First-principles data

Compound, Symmetry, Case, Functional, Volume [Å³ per atom]
Ta3Nb2CN4, "P-6m2, #187", -, r2SCAN-L, 11.0
TaCu2In, "Fm-3m, #225", +1% biaxial strain parallel to (110), PET-OMat-S (machine-learned potential), 15.8